With r²SCAN+D3(BJ), we obtain for the (110) surface of Au2AgAl (P4/mmm) (8.7 Å film) (remark: doubtful) a DOS within ~0.2 eV of EF of 0.312 states/eV per atom.